Relaxed structures from a DFT study of these cases, among others:
- the reaction HCl(g) → HCl(surface, split or whole) on α-quartz SiO2(0001) with 9.7 geminal silanols per nm², after adsorbing 0.7 HCl per nm²
- the removal of one surface atom as H2O(g) on α-quartz SiO2(0001) with 9.7 geminal silanols per nm², after adsorbing 0.7 HCl per nm²
- the reaction HCl(g) → HCl(surface, split or whole) on α-quartz SiO2(0001) with 9.7 geminal silanols per nm², after adsorbing 1.4 HCl per nm²
- the removal of one surface atom as H2O(g) on α-quartz SiO2(0001) with 9.7 geminal silanols per nm², after adsorbing 1.4 HCl per nm²
- the reaction HCl(g) → HCl(surface, split or whole) on α-quartz SiO2(0001) with 9.7 geminal silanols per nm², after adsorbing 2.8 HCl per nm²
- the removal of one surface atom as H2O(g) on α-quartz SiO2(0001) with 9.7 geminal silanols per nm², after adsorbing 2.8 HCl per nm²
- the reaction HCl(g) → HCl(surface, split or whole) on α-quartz SiO2(0001) with 9.7 geminal silanols per nm², after adsorbing 4.2 HCl per nm²
- the removal of one surface atom as H2O(g) on α-quartz SiO2(0001) with 9.7 geminal silanols per nm², after adsorbing 4.2 HCl per nm²

They can include metastable forms and reference structures, such as a clean host or a free molecule. Learned potentials proposed many of the starting structures, and made any amorphous part.

The surface at one coverage (ClH29O84Si35), relaxed in r2SCAN+rVV10 with the first 56 atoms held:
149
Lattice="12.8783 0 0 -6.4392 11.153 0 0 0 29" pbc="T T F"
O 4.898 0.035 2
H 0.004 0.703 2.009
O 0.299 1.628 2
H 8.283 2.296 2.009
O 8.578 3.221 2
H 3.683 3.89 2.009
O 3.978 4.815 2
H -0.916 5.483 2.009
O -0.621 6.408 2
H 7.363 7.076 2.009
O 7.658 8.001 2
H 2.764 8.669 2.009
O 3.058 9.595 2
H -1.836 10.263 2.009
H 6.634 0.006 2.192
H 2.035 1.599 2.192
H 10.314 3.192 2.192
H 5.714 4.786 2.192
H 1.115 6.379 2.192
H -3.484 7.972 2.192
H 4.794 9.565 2.192
O 7.541 0.274 2.441
O 2.942 1.867 2.441
O -1.658 3.46 2.441
O 6.621 5.053 2.441
O 2.022 6.647 2.441
O -2.578 8.24 2.441
O 5.701 9.833 2.441
Si 4.106 0.968 3.098
Si -0.493 2.562 3.098
Si 7.786 4.155 3.098
Si 3.187 5.748 3.098
Si -1.413 7.341 3.098
Si 6.866 8.935 3.098
Si 2.267 10.528 3.098
O 9.677 0.513 3.697
O 5.077 2.107 3.697
O 0.478 3.7 3.697
O 8.757 5.293 3.697
O 4.157 6.887 3.697
O -0.442 8.48 3.697
O -5.042 10.073 3.697
O -0.869 1.538 4.291
O 7.41 3.131 4.291
O 2.81 4.724 4.291
O -1.789 6.317 4.291
O 6.49 7.911 4.291
O 1.891 9.504 4.291
O -2.709 11.097 4.291
Si 10.744 0.739 4.89
Si 6.144 2.333 4.89
Si 1.545 3.926 4.89
Si -3.054 5.519 4.89
Si 5.225 7.113 4.89
Si 0.625 8.706 4.89
Si -3.974 10.299 4.89
O 6.615 0.91 5.476
O 2.012 2.505 5.482
O 10.304 4.104 5.491
O 5.721 5.688 5.455
O 1.086 7.284 5.493
O -3.495 8.89 5.508
O 4.77 10.467 5.48
O 10.08 1.58 6.1
O 5.454 3.161 6.088
O 0.868 4.757 6.099
O 9.142 6.358 6.09
O 4.55 7.938 6.099
O -0.056 9.539 6.094
O -4.663 11.144 6.09
Si 1.747 1.483 6.704
Si 10.039 3.074 6.707
Si 5.416 4.663 6.663
Si 0.815 6.25 6.706
Si -3.77 7.845 6.712
Si 4.505 9.436 6.695
Si -0.094 11.034 6.691
O 3.952 4.906 7.289
O 4.898 0.086 7.376
O 0.318 1.721 7.42
O 8.578 3.28 7.371
O -0.638 6.438 7.386
O 7.651 8.052 7.38
O 3.045 9.627 7.36
O 7.495 0.125 7.799
O 2.905 1.724 7.806
O -1.704 3.322 7.835
O 6.534 4.882 7.807
O 1.949 6.492 7.834
O -2.636 8.053 7.848
O 5.649 9.683 7.81
Si 3.276 5.811 8.443
Si 4.194 1.036 8.479
Si -0.408 2.653 8.529
Si 7.84 4.216 8.463
Si -1.348 7.35 8.518
Si 6.943 9 8.483
Si 2.346 10.581 8.462
O 9.876 0.508 8.949
O 5.264 2.13 8.982
O 8.874 5.35 8.954
O 4.339 6.909 8.955
O -0.276 8.432 9.043
O -4.861 10.092 8.984
O 0.632 3.751 9.091
O 2.895 4.915 9.726
O 3.736 0.214 9.792
O -0.892 1.807 9.82
O 7.418 3.389 9.787
O -1.813 6.487 9.81
O 6.481 8.18 9.796
O 1.879 9.771 9.777
Si 10.743 0.879 10.269
Si 6.174 2.479 10.278
Si 1.651 4.07 10.317
Si -3.137 5.686 10.276
Si 5.226 7.27 10.265
Si 0.657 8.849 10.301
Si -3.949 10.457 10.277
O 6.919 1.221 10.972
O 2.344 2.788 11.012
H 9.887 3.452 11.028
O 5.967 6.021 10.981
O 1.446 7.644 11.03
O -3.206 9.217 10.996
O 5.036 10.794 11.005
O 10.245 4.37 11.08
H 6.509 0.354 11.173
H 8.813 1.518 11.233
O 9.758 1.767 11.23
H 1.927 1.915 11.17
H 5.561 5.155 11.178
H 1.098 6.748 11.236
O 8.866 6.668 11.244
H -3.623 8.347 11.176
H 4.634 9.919 11.179
H 0.608 0.013 11.284
O 1.561 0.206 11.278
H 4.308 3.151 11.315
O 5.258 3.365 11.301
H 7.915 6.46 11.3
H 3.336 7.97 11.261
O 4.293 8.165 11.262
H -1.223 9.564 11.294
O -0.269 9.759 11.299
O 0.932 5.064 11.388
H 0.396 4.7 12.118
H -1.816 4.24 12.481
Cl -1.033 4.026 13.539

The surface at one coverage (Cl2H30O84Si35), relaxed in r2SCAN+rVV10 with the first 56 atoms held:
151
Lattice="12.8783 0 0 -6.4392 11.153 0 0 0 29" pbc="T T F"
O 4.898 0.035 2
H 0.004 0.703 2.009
O 0.299 1.628 2
H 8.283 2.296 2.009
O 8.578 3.221 2
H 3.683 3.89 2.009
O 3.978 4.815 2
H -0.916 5.483 2.009
O -0.621 6.408 2
H 7.363 7.076 2.009
O 7.658 8.001 2
H 2.764 8.669 2.009
O 3.058 9.595 2
H -1.836 10.263 2.009
H 6.634 0.006 2.192
H 2.035 1.599 2.192
H 10.314 3.192 2.192
H 5.714 4.786 2.192
H 1.115 6.379 2.192
H -3.484 7.972 2.192
H 4.794 9.565 2.192
O 7.541 0.274 2.441
O 2.942 1.867 2.441
O -1.658 3.46 2.441
O 6.621 5.053 2.441
O 2.022 6.647 2.441
O -2.578 8.24 2.441
O 5.701 9.833 2.441
Si 4.106 0.968 3.098
Si -0.493 2.562 3.098
Si 7.786 4.155 3.098
Si 3.187 5.748 3.098
Si -1.413 7.341 3.098
Si 6.866 8.935 3.098
Si 2.267 10.528 3.098
O 9.677 0.513 3.697
O 5.077 2.107 3.697
O 0.478 3.7 3.697
O 8.757 5.293 3.697
O 4.157 6.887 3.697
O -0.442 8.48 3.697
O -5.042 10.073 3.697
O -0.869 1.538 4.291
O 7.41 3.131 4.291
O 2.81 4.724 4.291
O -1.789 6.317 4.291
O 6.49 7.911 4.291
O 1.891 9.504 4.291
O -2.709 11.097 4.291
Si 10.744 0.739 4.89
Si 6.144 2.333 4.89
Si 1.545 3.926 4.89
Si -3.054 5.519 4.89
Si 5.225 7.113 4.89
Si 0.625 8.706 4.89
Si -3.974 10.299 4.89
O 10.321 4.094 5.449
O 6.62 0.923 5.506
O 2.018 2.506 5.488
O 5.68 5.691 5.492
O 1.112 7.303 5.519
O -3.486 8.87 5.452
O 4.764 10.47 5.487
O 10.05 1.567 6.086
O 5.456 3.174 6.094
O 0.877 4.771 6.095
O 9.135 6.338 6.091
O 4.544 7.943 6.098
O -0.069 9.554 6.083
O -4.635 11.131 6.104
Si 1.754 1.475 6.704
Si 10.011 3.07 6.657
Si 5.411 4.665 6.712
Si 0.837 6.256 6.722
Si -3.791 7.844 6.66
Si 4.488 9.437 6.699
Si -0.096 11.038 6.716
O 8.549 3.313 7.285
O 7.614 8.07 7.271
O 4.905 0.124 7.414
O 0.283 1.664 7.351
O 3.978 4.884 7.426
O -0.631 6.464 7.371
O 3.037 9.621 7.383
O 7.488 0.094 7.841
O 2.888 1.731 7.832
O -1.746 3.291 7.795
O 6.557 4.91 7.828
O -2.675 8.071 7.802
O 5.626 9.682 7.822
O 1.96 6.47 7.874
Si -0.446 2.605 8.444
Si 7.876 4.222 8.437
Si 6.944 8.982 8.424
Si 4.182 1.056 8.525
Si -1.37 7.402 8.461
Si 2.329 10.537 8.514
Si 3.249 5.777 8.565
O 0.612 3.719 8.923
O -0.332 8.534 8.949
O -4.848 10.062 8.923
O 9.839 0.464 9.04
O 8.94 5.317 8.951
O 5.233 2.146 9.085
O 4.288 6.86 9.155
O 7.49 3.328 9.719
O 6.546 8.097 9.705
O 3.69 0.213 9.812
O -0.883 1.788 9.765
O 2.758 4.89 9.831
O -1.8 6.581 9.784
O 1.859 9.675 9.804
Si 10.775 0.869 10.299
Si 6.254 2.473 10.308
Si 1.441 4.066 10.267
Si -3.048 5.668 10.262
Si 5.335 7.237 10.338
Si 0.537 8.874 10.269
Si -3.996 10.436 10.252
O 6.959 1.2 11.005
H 1.586 1.841 11.027
O -2.301 4.41 10.958
O 6.085 5.997 11.044
H 0.684 6.645 11.038
O -3.262 9.201 10.992
O 5.126 10.805 11.01
O 1.933 2.764 11.095
O 1.047 7.568 11.079
O 1.455 0.169 11.207
H 6.525 0.333 11.166
H 10.171 3.544 11.167
H -0.443 4.782 11.24
O 0.5 5.037 11.19
H 5.727 5.097 11.229
H -3.66 8.327 11.176
O -0.343 9.857 11.233
H 4.778 9.909 11.223
H -5.934 11.081 11.213
H 8.912 1.561 11.325
O 9.863 1.771 11.311
H 7.953 6.338 11.292
O 8.908 6.548 11.278
H -1.294 9.657 11.298
O 5.52 3.457 11.378
O 4.619 8.243 11.401
H 4.996 3.076 12.109
H 4.066 7.898 12.129
H 2.813 2.534 12.471
H 1.839 7.498 12.483
Cl 3.626 2.211 13.472
Cl 2.61 7.338 13.562

The surface at one coverage (Cl4H32O84Si35), relaxed in r2SCAN+rVV10 with the first 56 atoms held:
155
Lattice="12.8783 0 0 -6.4392 11.153 0 0 0 29" pbc="T T F"
O 4.898 0.035 2
H 0.004 0.703 2.009
O 0.299 1.628 2
H 8.283 2.296 2.009
O 8.578 3.221 2
H 3.683 3.89 2.009
O 3.978 4.815 2
H -0.916 5.483 2.009
O -0.621 6.408 2
H 7.363 7.076 2.009
O 7.658 8.001 2
H 2.764 8.669 2.009
O 3.058 9.595 2
H -1.836 10.263 2.009
H 6.634 0.006 2.192
H 2.035 1.599 2.192
H 10.314 3.192 2.192
H 5.714 4.786 2.192
H 1.115 6.379 2.192
H -3.484 7.972 2.192
H 4.794 9.565 2.192
O 7.541 0.274 2.441
O 2.942 1.867 2.441
O -1.658 3.46 2.441
O 6.621 5.053 2.441
O 2.022 6.647 2.441
O -2.578 8.24 2.441
O 5.701 9.833 2.441
Si 4.106 0.968 3.098
Si -0.493 2.562 3.098
Si 7.786 4.155 3.098
Si 3.187 5.748 3.098
Si -1.413 7.341 3.098
Si 6.866 8.935 3.098
Si 2.267 10.528 3.098
O 9.677 0.513 3.697
O 5.077 2.107 3.697
O 0.478 3.7 3.697
O 8.757 5.293 3.697
O 4.157 6.887 3.697
O -0.442 8.48 3.697
O -5.042 10.073 3.697
O -0.869 1.538 4.291
O 7.41 3.131 4.291
O 2.81 4.724 4.291
O -1.789 6.317 4.291
O 6.49 7.911 4.291
O 1.891 9.504 4.291
O -2.709 11.097 4.291
Si 10.744 0.739 4.89
Si 6.144 2.333 4.89
Si 1.545 3.926 4.89
Si -3.054 5.519 4.89
Si 5.225 7.113 4.89
Si 0.625 8.706 4.89
Si -3.974 10.299 4.89
O 6.607 0.923 5.516
O 2.025 2.52 5.513
O 10.319 4.095 5.455
O 5.711 5.686 5.453
O 1.102 7.303 5.527
O -3.474 8.887 5.489
O 4.773 10.461 5.463
O 10.064 1.564 6.095
O 5.445 3.17 6.086
O 0.862 4.779 6.091
O 9.143 6.347 6.091
O 4.534 7.926 6.096
O -0.074 9.551 6.085
O -4.651 11.146 6.092
Si 1.747 1.48 6.722
Si 10.008 3.07 6.661
Si 5.4 4.671 6.666
Si 0.816 6.261 6.733
Si -3.79 7.844 6.683
Si 4.463 9.43 6.666
Si -0.117 11.033 6.72
O 8.526 3.297 7.257
O 3.951 4.927 7.321
O 7.595 8.065 7.256
O 2.99 9.627 7.288
O 4.882 0.102 7.419
O 0.286 1.706 7.382
O -0.637 6.495 7.407
O -1.766 3.304 7.816
O 6.517 4.904 7.809
O 5.572 9.661 7.816
O 7.456 0.085 7.857
O 2.875 1.702 7.866
O 1.933 6.466 7.892
O -2.704 8.045 7.865
Si 7.837 4.206 8.4
Si 6.899 8.967 8.4
Si -0.464 2.628 8.482
Si 3.25 5.764 8.513
Si -1.397 7.373 8.537
Si 2.314 10.502 8.467
Si 4.155 0.997 8.56
O 8.896 5.308 8.901
O -4.919 10.073 8.89
O 9.841 0.411 8.993
O 0.562 3.749 9.017
O 5.204 2.07 9.15
O 4.273 6.85 9.123
O -0.403 8.505 9.109
O 7.452 3.324 9.686
O 2.837 4.787 9.73
O 6.52 8.08 9.687
O 1.89 9.58 9.721
O 3.647 0.114 9.818
O -0.93 1.78 9.772
O -1.845 6.478 9.811
Si -3.152 5.637 10.25
Si -4.103 10.426 10.241
Si 10.73 0.844 10.275
Si 6.253 2.454 10.327
Si 1.526 4.031 10.287
Si 5.306 7.221 10.318
Si 0.587 8.854 10.341
O 7.024 1.225 11.029
H 1.598 1.795 11.031
H 9.894 3.41 11.017
O 6.052 5.98 11.029
H -3.927 8.207 11.03
O 5.078 10.8 11.023
O 1.986 2.71 11.089
O 10.246 4.331 11.053
H 0.807 6.619 11.125
O -3.582 9.135 11.064
O 1.38 0.22 11.166
H 6.65 0.326 11.216
O 9.762 1.737 11.241
H 5.701 5.079 11.222
O 8.796 6.586 11.2
O 1.056 7.58 11.209
H 4.738 9.898 11.222
H -6.009 11.129 11.216
H 8.81 1.498 11.251
O 0.789 5.065 11.304
H 7.852 6.327 11.263
O -0.098 9.934 11.348
O 5.53 3.442 11.402
O 4.585 8.22 11.382
H 5.018 3.056 12.138
H 0.307 4.721 12.083
H 4.086 7.861 12.14
H -0.642 9.62 12.099
H 2.851 2.464 12.465
H -1.825 4.214 12.508
H -2.805 9.117 12.495
H 1.901 7.453 12.589
Cl 3.651 2.127 13.473
Cl -1.024 4.018 13.546
Cl 2.706 7.205 13.623
Cl -2.024 9.011 13.569

The surface at one coverage (Cl6H34O84Si35), relaxed in r2SCAN+rVV10 with the first 56 atoms held:
159
Lattice="12.8783 0 0 -6.4392 11.153 0 0 0 29" pbc="T T F"
O 4.898 0.035 2
H 0.004 0.703 2.009
O 0.299 1.628 2
H 8.283 2.296 2.009
O 8.578 3.221 2
H 3.683 3.89 2.009
O 3.978 4.815 2
H -0.916 5.483 2.009
O -0.621 6.408 2
H 7.363 7.076 2.009
O 7.658 8.001 2
H 2.764 8.669 2.009
O 3.058 9.595 2
H -1.836 10.263 2.009
H 6.634 0.006 2.192
H 2.035 1.599 2.192
H 10.314 3.192 2.192
H 5.714 4.786 2.192
H 1.115 6.379 2.192
H -3.484 7.972 2.192
H 4.794 9.565 2.192
O 7.541 0.274 2.441
O 2.942 1.867 2.441
O -1.658 3.46 2.441
O 6.621 5.053 2.441
O 2.022 6.647 2.441
O -2.578 8.24 2.441
O 5.701 9.833 2.441
Si 4.106 0.968 3.098
Si -0.493 2.562 3.098
Si 7.786 4.155 3.098
Si 3.187 5.748 3.098
Si -1.413 7.341 3.098
Si 6.866 8.935 3.098
Si 2.267 10.528 3.098
O 9.677 0.513 3.697
O 5.077 2.107 3.697
O 0.478 3.7 3.697
O 8.757 5.293 3.697
O 4.157 6.887 3.697
O -0.442 8.48 3.697
O -5.042 10.073 3.697
O -0.869 1.538 4.291
O 7.41 3.131 4.291
O 2.81 4.724 4.291
O -1.789 6.317 4.291
O 6.49 7.911 4.291
O 1.891 9.504 4.291
O -2.709 11.097 4.291
Si 10.744 0.739 4.89
Si 6.144 2.333 4.89
Si 1.545 3.926 4.89
Si -3.054 5.519 4.89
Si 5.225 7.113 4.89
Si 0.625 8.706 4.89
Si -3.974 10.299 4.89
O 6.645 0.914 5.468
O 2.006 2.514 5.516
O 10.315 4.115 5.508
O 5.678 5.685 5.48
O 1.122 7.284 5.458
O -3.487 8.884 5.484
O 4.796 10.48 5.496
O 10.079 1.587 6.097
O 5.451 3.162 6.095
O 0.851 4.769 6.089
O 9.128 6.36 6.084
O 4.537 7.944 6.088
O -0.059 9.524 6.091
O -4.667 11.133 6.092
Si 1.728 1.467 6.717
Si 10.042 3.076 6.717
Si 5.395 4.66 6.696
Si 0.814 6.272 6.677
Si -3.8 7.854 6.688
Si 4.467 9.437 6.688
Si -0.11 11.026 6.663
O 4.837 0.084 7.232
O -0.637 6.554 7.324
O 7.611 8.107 7.315
O 2.984 9.661 7.275
O 0.286 1.675 7.415
O 8.585 3.298 7.38
O 3.953 4.882 7.391
O 7.412 0.088 7.838
O 6.542 4.902 7.806
O 1.933 6.492 7.818
O 2.865 1.668 7.853
O -1.703 3.303 7.858
O -2.708 8.072 7.86
O 5.55 9.628 7.878
Si 4.183 0.939 8.428
Si 2.282 10.524 8.45
Si 7.832 4.218 8.478
Si 3.222 5.819 8.498
Si -1.366 7.42 8.48
Si 6.871 8.936 8.487
Si -0.442 2.57 8.554
O 9.775 0.472 8.97
O 5.27 1.976 8.985
O 8.852 5.349 9.01
O 4.255 6.934 9.023
O -0.42 8.588 9.05
O 0.643 3.614 9.146
O -5.015 10.079 9.062
O -1.776 6.46 9.714
O 6.508 7.982 9.737
O 1.887 9.598 9.702
O -2.671 11.11 9.652
O -0.953 1.69 9.807
O 7.366 3.361 9.758
O 2.778 4.966 9.798
Si -3.007 5.583 10.242
Si -3.983 10.409 10.24
Si 10.612 0.878 10.287
Si 6.162 2.412 10.272
Si 1.683 3.927 10.34
Si 5.191 7.224 10.311
Si 0.609 8.8 10.297
O 2.581 2.609 10.768
O 1.01 7.346 10.84
O 6.956 1.212 10.996
H 3.53 2.811 11.027
O 5.603 5.83 11.033
O 10.359 4.335 11.066
H -3.858 7.603 11.149
O -3.653 9.09 11.112
O 4.654 10.699 11.079
H 2.113 1.394 11.16
O 9.69 1.837 11.225
O 5.128 3.226 11.237
H 9.982 3.428 11.152
H 5.201 4.209 11.186
H 4.376 9.107 11.243
O 1.774 0.381 11.255
H 6.58 0.354 11.29
H 8.741 1.599 11.282
O 9.054 6.6 11.309
O 4.438 8.136 11.414
O -0.033 9.787 11.425
H 1.376 7.246 11.736
H 6.104 5.924 11.882
H -3.074 9.144 11.941
H 5.211 10.808 11.888
Cl 0.695 4.486 11.995
H 1.193 0.134 12.114
H 8.465 6.307 12.147
H -0.589 9.415 12.135
H 3.474 7.693 12.683
Cl 4.384 1.017 13.312
Cl 6.585 10.817 13.42
Cl 7.369 5.99 13.465
Cl 2.566 7.361 13.589
Cl -2.118 8.811 13.566
H -2.101 10.883 13.589
H 7.485 9.328 14.231
H 7.709 7.681 14.272
H -3.892 8.684 14.371
O -4.857 8.574 14.656

The surface at one coverage (Cl8H36O84Si35), relaxed in r2SCAN+rVV10 with the first 56 atoms held:
163
Lattice="12.8783 0 0 -6.4392 11.153 0 0 0 29" pbc="T T F"
O 4.898 0.035 2
H 0.004 0.703 2.009
O 0.299 1.628 2
H 8.283 2.296 2.009
O 8.578 3.221 2
H 3.683 3.89 2.009
O 3.978 4.815 2
H -0.916 5.483 2.009
O -0.621 6.408 2
H 7.363 7.076 2.009
O 7.658 8.001 2
H 2.764 8.669 2.009
O 3.058 9.595 2
H -1.836 10.263 2.009
H 6.634 0.006 2.192
H 2.035 1.599 2.192
H 10.314 3.192 2.192
H 5.714 4.786 2.192
H 1.115 6.379 2.192
H -3.484 7.972 2.192
H 4.794 9.565 2.192
O 7.541 0.274 2.441
O 2.942 1.867 2.441
O -1.658 3.46 2.441
O 6.621 5.053 2.441
O 2.022 6.647 2.441
O -2.578 8.24 2.441
O 5.701 9.833 2.441
Si 4.106 0.968 3.098
Si -0.493 2.562 3.098
Si 7.786 4.155 3.098
Si 3.187 5.748 3.098
Si -1.413 7.341 3.098
Si 6.866 8.935 3.098
Si 2.267 10.528 3.098
O 9.677 0.513 3.697
O 5.077 2.107 3.697
O 0.478 3.7 3.697
O 8.757 5.293 3.697
O 4.157 6.887 3.697
O -0.442 8.48 3.697
O -5.042 10.073 3.697
O -0.869 1.538 4.291
O 7.41 3.131 4.291
O 2.81 4.724 4.291
O -1.789 6.317 4.291
O 6.49 7.911 4.291
O 1.891 9.504 4.291
O -2.709 11.097 4.291
Si 10.744 0.739 4.89
Si 6.144 2.333 4.89
Si 1.545 3.926 4.89
Si -3.054 5.519 4.89
Si 5.225 7.113 4.89
Si 0.625 8.706 4.89
Si -3.974 10.299 4.89
O 4.846 10.475 5.43
O 6.635 0.92 5.496
O 2.039 2.514 5.484
O 10.309 4.114 5.524
O 5.685 5.698 5.507
O 1.1 7.287 5.482
O -3.504 8.886 5.502
O 10.086 1.561 6.108
O 5.426 3.164 6.074
O 0.868 4.771 6.104
O 9.108 6.361 6.074
O 4.542 7.962 6.088
O -0.068 9.531 6.088
O -4.678 11.135 6.079
Si 4.511 9.473 6.649
Si 1.716 1.474 6.679
Si 10.015 3.054 6.713
Si 5.389 4.649 6.701
Si 0.826 6.271 6.707
Si -3.829 7.847 6.697
Si -0.146 11.026 6.68
O 3.035 9.799 7.206
O 4.803 0.087 7.255
O 0.249 1.73 7.293
O 8.524 3.214 7.308
O 3.947 4.881 7.39
O -0.61 6.532 7.404
O 7.597 8.1 7.361
O 6.53 4.824 7.83
O 1.965 6.523 7.827
O 5.586 9.701 7.834
O 7.362 0.061 7.883
O 2.809 1.665 7.853
O -1.771 3.264 7.897
O -2.721 8.035 7.858
Si 4.121 0.943 8.446
Si 2.296 10.558 8.42
Si -0.464 2.524 8.504
Si 7.815 4.094 8.463
Si 3.23 5.802 8.516
Si -1.41 7.386 8.522
Si 6.886 9.019 8.498
O 5.196 2.032 8.948
O 8.907 5.164 8.966
O -4.955 10.119 9.049
O 9.643 0.558 9.072
O 0.572 3.596 9.136
O 4.295 6.878 9.077
O -0.495 8.59 9.108
O 1.963 9.45 9.55
O 3.766 0.004 9.704
O 11.989 1.511 9.678
O 7.397 3.172 9.727
O 2.731 4.927 9.774
O -1.835 6.44 9.766
O 6.453 8.148 9.784
Si 6.056 2.439 10.245
Si 0.68 8.748 10.197
Si 10.678 0.798 10.302
Si 1.656 3.86 10.308
Si -3.134 5.624 10.262
Si 5.363 7.075 10.282
Si -3.954 10.374 10.304
O 6.268 5.783 10.645
O 2.577 2.622 10.778
O 1.144 7.396 10.899
H 5.824 4.995 11.04
H -3.856 8.166 11.048
O -3.41 9.05 11.038
O 4.746 10.614 11.031
H 2.193 1.788 11.15
H 10.044 3.418 11.078
O 6.443 1.133 11.151
O 5.219 3.472 11.182
O 10.247 4.389 11.195
H 7.852 6.293 11.176
O 8.794 6.581 11.176
H -0.03 10.808 11.152
O 9.921 1.826 11.33
H 4.269 3.255 11.267
O 1.793 0.24 11.372
O 0.107 9.81 11.385
H 0.559 6.924 11.504
H 4.156 10.161 11.653
Cl 0.641 4.514 11.959
Cl 4.387 7.614 11.963
H 6.495 1.363 12.123
H -5.191 11.048 12.103
H 0.828 9.829 12.193
H 10.163 1.714 12.277
H -2.186 8.412 12.292
H -2.579 4.581 12.679
Cl -1.505 7.638 13.091
Cl 2.236 9.841 13.204
O -2.646 4.595 13.712
H 9.26 4.749 13.913
Cl 7.281 5.031 13.92
Cl 6.677 10.317 13.918
H 12.304 0.187 14.027
Cl 6.339 1.984 14.033
H 6.873 3.694 13.964
H 10.486 3.66 14.022
Cl 10.92 1.823 14.264
H 2.067 10.938 14.685
H 7.712 1.135 15.008
H 9.33 1.065 15.132
O 8.485 0.563 15.361

The surface at one coverage (Cl8H36O84Si35), relaxed in r2SCAN+rVV10 with the first 56 atoms held:
163
Lattice="12.8783 0 0 -6.4392 11.153 0 0 0 29" pbc="T T F"
O 4.898 0.035 2
H 0.004 0.703 2.009
O 0.299 1.628 2
H 8.283 2.296 2.009
O 8.578 3.221 2
H 3.683 3.89 2.009
O 3.978 4.815 2
H -0.916 5.483 2.009
O -0.621 6.408 2
H 7.363 7.076 2.009
O 7.658 8.001 2
H 2.764 8.669 2.009
O 3.058 9.595 2
H -1.836 10.263 2.009
H 6.634 0.006 2.192
H 2.035 1.599 2.192
H 10.314 3.192 2.192
H 5.714 4.786 2.192
H 1.115 6.379 2.192
H -3.484 7.972 2.192
H 4.794 9.565 2.192
O 7.541 0.274 2.441
O 2.942 1.867 2.441
O -1.658 3.46 2.441
O 6.621 5.053 2.441
O 2.022 6.647 2.441
O -2.578 8.24 2.441
O 5.701 9.833 2.441
Si 4.106 0.968 3.098
Si -0.493 2.562 3.098
Si 7.786 4.155 3.098
Si 3.187 5.748 3.098
Si -1.413 7.341 3.098
Si 6.866 8.935 3.098
Si 2.267 10.528 3.098
O 9.677 0.513 3.697
O 5.077 2.107 3.697
O 0.478 3.7 3.697
O 8.757 5.293 3.697
O 4.157 6.887 3.697
O -0.442 8.48 3.697
O -5.042 10.073 3.697
O -0.869 1.538 4.291
O 7.41 3.131 4.291
O 2.81 4.724 4.291
O -1.789 6.317 4.291
O 6.49 7.911 4.291
O 1.891 9.504 4.291
O -2.709 11.097 4.291
Si 10.744 0.739 4.89
Si 6.144 2.333 4.89
Si 1.545 3.926 4.89
Si -3.054 5.519 4.89
Si 5.225 7.113 4.89
Si 0.625 8.706 4.89
Si -3.974 10.299 4.89
O 6.644 0.926 5.503
O 2.029 2.509 5.485
O 10.293 4.108 5.513
O 5.713 5.697 5.482
O 1.076 7.281 5.486
O -3.477 8.884 5.472
O 4.785 10.467 5.468
O 10.072 1.568 6.099
O 5.448 3.169 6.085
O 0.866 4.763 6.101
O 9.121 6.364 6.079
O 4.539 7.945 6.093
O -0.055 9.543 6.09
O -4.667 11.131 6.089
Si 1.726 1.474 6.69
Si 10.011 3.058 6.711
Si 5.415 4.664 6.687
Si 0.807 6.258 6.707
Si -3.792 7.859 6.679
Si 4.484 9.445 6.681
Si -0.106 11.033 6.697
O 4.857 0.104 7.306
O 0.265 1.71 7.328
O 8.535 3.229 7.348
O 3.96 4.907 7.34
O 7.635 8.138 7.325
O 3.016 9.672 7.313
O -0.639 6.462 7.404
O 2.841 1.682 7.842
O 6.543 4.867 7.828
O 1.953 6.523 7.818
O -2.677 8.064 7.828
O 5.587 9.687 7.837
O 7.422 0.068 7.882
O -1.753 3.281 7.864
Si 4.145 0.973 8.466
Si -0.44 2.582 8.494
Si 7.831 4.147 8.476
Si 3.257 5.833 8.465
Si -1.399 7.367 8.513
Si 6.918 9.034 8.466
Si 2.309 10.527 8.488
O 9.771 0.479 9.047
O 5.188 2.076 9.009
O 0.612 3.675 9.043
O 8.919 5.211 8.987
O 4.317 6.918 9.006
O -0.38 8.502 9.044
O -4.969 10.178 9.015
O 3.75 0.05 9.728
O -0.875 1.649 9.737
O 2.8 4.964 9.742
O 6.52 8.118 9.733
O 1.899 9.565 9.729
O 7.36 3.292 9.768
O -1.874 6.514 9.798
Si 10.697 0.89 10.311
Si 6.058 2.505 10.295
Si 1.602 4.026 10.276
Si -3.166 5.682 10.316
Si 5.268 7.26 10.272
Si 0.598 8.797 10.285
Si -4.01 10.453 10.293
O 2.32 2.69 10.877
O 5.858 5.907 10.965
O -3.611 9.039 10.973
O 6.507 1.169 11.116
H 3.242 2.858 11.145
O 10.252 4.386 11.149
O 0.919 7.432 11.075
O 4.679 10.682 11.094
H -4.162 7.482 11.163
H 4.354 9.056 11.248
H -0.16 10.807 11.195
O 9.842 1.818 11.324
H 9.927 2.803 11.277
O 5.116 3.401 11.282
H 5.285 4.378 11.255
H 6.781 5.99 11.282
O 8.699 6.504 11.271
O -0.165 9.81 11.346
O 1.704 0.194 11.433
H 1.785 1.172 11.368
H 0.498 5.631 11.402
O 4.413 8.08 11.378
O 0.771 4.702 11.486
H -3.106 9.096 11.823
H 7.039 1.262 11.935
H 1.445 7.464 11.907
H 5.215 10.748 11.909
H -2.228 4.629 12.006
H -0.869 9.497 12.279
H 9.158 1.167 12.632
H 0.126 3.511 12.666
H 3.568 7.61 12.685
H -5.538 10.67 12.721
H 4.907 2.766 12.982
Cl -0.32 2.456 13.293
Cl 7.762 4.145 13.352
Cl -1.85 9.164 13.415
Cl 8.386 0.515 13.505
Cl 6.521 10.013 13.529
H -1.615 7.104 13.575
Cl 2.659 7.259 13.592
Cl -1.372 5.818 13.753
H 6.977 3.362 14.018
Cl 4.846 2.135 14.12
